Simulation summary

Q: What does SCAN+rVV10 give for Te4AsP3Se2 (Cm, no. 8)?
A: The E_f is 0.11 eV per atom.